First-principles data

| compound | case | theory | remark | result |
|---|---|---|---|---|
| bare (100)-oriented copper surface | ordered monolayer of the amine C4H11N (R-NH2 → RNH2*, R = butyl), 3.94 molecules/nm², 1 per cell | r2SCAN+rVV10 on rev-vdW-DF2 geometries | this kind of calculation missed its lab check; such changes were mostly too negative | change in work function after coating (Δφ) -2.46 eV |
| bare monoclinic HfO2(-111) | ordered monolayer of the carboxylic acid C3H6O2 (R-COOH → RCOO* + H*, R = ethyl, H* on a surface anion), 4.58 molecules per nm², 2 per cell | r2SCAN+rVV10 on rev-vdW-DF2 geometries | this kind of calculation missed its lab check; such changes were mostly too negative | WF shift vs. uncoated substrate (flat-band vacuum-level step) -1.53 eV |
| bare α-Al2O3(0001) | ordered monolayer of the amine C8H19N (R-NH2 → RNH2*, R = octyl), 2.56 molecules per nm², 1 per cell | rev-vdW-DF2 | this kind of calculation missed its lab check; such changes were mostly too negative | WF shift vs. uncoated substrate (flat-band vacuum-level step) -1.83 eV |
| bare TiN(100) | ordered monolayer of the sulfonic acid C12H26O3S (R-SO3H → RSO3* + ½ H2, R = dodecyl), 3.2 molecules per nm², 2 per cell | rev-vdW-DF2 | this kind of calculation missed its lab check; such changes were mostly too negative | change in work function after coating (Δφ) 0.93 eV |
| bare (110)-oriented tungsten surface | ordered monolayer of the thiol C6H6S (R-SH → RS* + ½ H2, R = phenyl), 3.54 molecules/nm², 1 per cell | BEEF-vdW on rev-vdW-DF2 geometries | this kind of calculation missed its lab check; such changes were mostly too negative | change in work function after coating (Δφ) -1.33 eV |
| bare (111)-oriented iridium surface | ordered monolayer of the carboxylic acid C19H38O2 (R-COOH → RCOO* + ½ H2, R = octadecyl), 3.93 molecules/nm², 1 per cell | r2SCAN+rVV10 on rev-vdW-DF2 geometries | this kind of calculation missed its lab check; such changes were mostly too negative | change in work function after coating (Δφ) -2.09 eV |
| bare Cu2O(111) | ordered monolayer of the carboxylic acid C3H6O2 (R-COOH → RCOO* + H*, R = ethyl, H* on a surface anion), 4.84 molecules per nm², 3 per cell | optB88-vdW on rev-vdW-DF2 geometries | this kind of calculation missed its lab check; such changes were mostly too negative; a non-stoichiometric surface may be more stable; not every molecule is bonded to the surface; protons moved, so the layer isn't quite the equation's product; includes a rearrangement of the surface | WF shift vs. uncoated substrate (flat-band vacuum-level step) -1.16 eV |
| bare Ru(0001) | ordered monolayer of the alkyne C20H38 (R-C≡CH → RCC* + ½ H2, R = octadecyl), 3.97 molecules per nm², 1 per cell | rev-vdW-DF2 | this kind of calculation missed its lab check; such changes were mostly too negative | change in work function after coating (Δφ) -1.28 eV |
| anatase-type TiO<sub>2</sub> with a clean exposed (101) plane | ordered monolayer of the carboxylic acid C19H38O2 (R-COOH → RCOO* + H*, R = octadecyl, H* on a surface anion), 5.17 molecules/nm², 2 per cell | optB88-vdW on rev-vdW-DF2 geometries | this kind of calculation missed its lab check; such changes were mostly too negative | WF shift vs. uncoated substrate (flat-band vacuum-level step) -0.97 eV |
| bare (0001)-oriented cobalt surface | ordered monolayer of the phosphonic acid C12H27O3P (R-PO(OH)2 → RPO3H* + ½ H2, R = dodecyl), 3.81 molecules/nm², 1 per cell | BEEF-vdW on rev-vdW-DF2 geometries | this kind of calculation missed its lab check; such changes were mostly too negative | change in work function after coating (Δφ) -1.33 eV |
| bare Mo(110) | ordered monolayer of the thiol C10H5F17S (R-SH → RS* + ½ H2, R = 1H,1H,2H,2H-perfluorodecyl), 3.58 molecules per nm², 1 per cell | BEEF-vdW on rev-vdW-DF2 geometries | this kind of calculation missed its lab check; such changes were mostly too negative | change in work function after coating (Δφ) 0.12 eV |
| pristine (001) facet of monoclinic-phase WO<sub>3</sub> | ordered monolayer of the phosphonic acid C4H11O3P (R-PO(OH)2 → RPO3H* + H*, R = butyl, H* on a surface anion), 3.69 molecules/nm², 2 per cell | rev-vdW-DF2 | this kind of calculation missed its lab check; such changes were mostly too negative; protons moved, so the layer isn't quite the equation's product | WF shift vs. uncoated substrate (flat-band vacuum-level step) -1.86 eV |